Computed values

RPBE run on Zn at the (10-12)[1-210] symmetric tilt grain boundary in hcp Ru, one solute atom per 0.69 nm² (remark: only its sign in r2SCAN was checked against measurements) finished: Rice-Wang change in the work of separation per solute atom (negative if embrittling) (solute left where the cleavage finds it) = -0.61 eV
r²SCAN run on Th solute at the Σ3 (112)[1-10] STGB in fcc Ir, one impurity atom per 0.72 nm² (remark: only its sign was checked against measurements) finished: Rice-Wang change in the work of separation per solute atom (negative if embrittling) (solute at its most stable site on either fracture surface) = -3.08 eV, change in the work of separation per area (solute at its most stable site on either fracture surface) = -0.68 J/m²
r²SCAN run on Cl_Ni at the (111) twin boundary of MnP-type NiSi, one impurity atom per 1.14 nm² (remark: not checked against measurements; the cut leaves faces that lie above the crystal's plain ones) finished: Rice-Wang change in the work of separation per solute atom (negative if embrittling) (solute left where the cleavage finds it) = -4.39 eV, change in the work of separation per area (solute left where the cleavage finds it) = -0.62 J/m², free-surface segregation energy from a substitutional site in bulk NiSi (negative if bound) (solute left where the cleavage finds it) = -6.21 eV
RPBE run on B (interstitial) at the TiSi2(001)∥TiN(111) coincidence interface (Strukturbericht C54 TiSi2, Ti-terminated TiN), one solute atom in 1.38 nm², cells matched 7:19 at the surfaces, in-plane twist 4.2°, TiN strains -3.1% and -3.6%, abc setting ordered shortest to longest (remark: the same calculation in r2SCAN missed its lab check; an idealized interface, with no sites tried inside the TiN; the host has moments that may be an artifact; the interface was relaxed in a higher electronic state; the conductor would break within itself first) finished: Rice-Wang change in the work of separation per solute atom (negative if embrittling) (solute on the TiN fracture surface) = 1.13 eV
RPBE run on phosphorus substituting for aluminum at the Σ7 (321)[-111] symmetric tilt grain boundary in CsCl-type NiAl, one impurity atom per 0.92 nm² (remark: not checked against measurements) finished: Rice-Wang change in the work of separation per solute atom (negative if embrittling) (solute left where the cleavage finds it) = -0.23 eV
GGA-PBEsol run on P solute at the Σ3 (112)[1-10] STGB in fcc Rh, one impurity atom per 0.71 nm² (remark: only its sign in r2SCAN was checked against measurements) finished: Rice-Wang change in the work of separation per solute atom (negative if embrittling) (solute at its most stable site on either fracture surface) = -1.14 eV
RPBE run on Zr at the Σ11 (332)[1-10] symmetric tilt grain boundary in bcc Mo, one impurity atom per 0.93 nm² (remark: only its sign in r2SCAN was checked against measurements) finished: Rice-Wang change in the work of separation per solute atom (negative if embrittling) (solute at its most stable site on either fracture surface) = -0.35 eV
RPBE run on O at the Σ13 (431)[-111] symmetric tilt grain boundary in fcc Cu, one solute atom per 0.98 nm² (remark: only its sign in r2SCAN was checked against measurements) finished: Rice-Wang change in the work of separation per solute atom (negative if embrittling) (solute left where the cleavage finds it) = -0.56 eV
RPBE run on Ni segregated at the Σ5 (310)[001] symmetric tilt grain boundary in fcc Ag, one impurity atom per 1.07 nm² (remark: only its sign in r2SCAN was checked against measurements) finished: Rice-Wang change in the work of separation per solute atom (negative if embrittling) (solute at its most stable site on either fracture surface) = 0.21 eV
r²SCAN run on Cu_Sc substitutional defect in the Σ11(113)[1-10] STGB of AuCu3-type Al3Sc, one impurity atom per 1.11 nm² (remark: not checked against measurements) finished: Rice-Wang change in the work of separation per solute atom (negative if embrittling) (solute at its most stable site on either fracture surface) = -0.18 eV, change in the work of separation per area (solute at its most stable site on either fracture surface) = -0.03 J/m², free-surface segregation energy from a substitutional site in bulk Al3Sc (negative if bound) (solute at its most stable site on either fracture surface) = -1.30 eV
GGA-PBEsol run on interstitial C at the coincidence interface of C54 TiSi2(001) with bcc Ta(110), 1 solute atom per 1.18 nm², 6:15 surface cell match, 10.7° rotation, Ta strained by 1.6% and 0.2%, a < b < c setting (remark: the same calculation in r2SCAN missed its lab check; an idealized interface, with no sites tried inside the Ta; the conductor would break within itself first) finished: Rice-Wang change in the work of separation per solute atom (negative if embrittling) (solute on the Ta fracture surface) = -0.16 eV
r²SCAN run on S_Al substitutional defect at the coincidence-site interface of RuAl(110) and cubic (3C) SiC(111) with Si termination, 1 solute per 1.64 nm², 13:20 surface unit cell match, twist angle 16.1°, SiC strain 0.8% and -1.3% (remark: this method missed its lab check; an idealized interface, with no sites tried inside the SiC; the host has moments that may be an artifact) finished: Rice-Wang change in the work of separation per solute atom (negative if embrittling) (solute on the RuAl fracture surface) = -0.37 eV, change in the work of separation per area (solute on the RuAl fracture surface) = -0.04 J/m²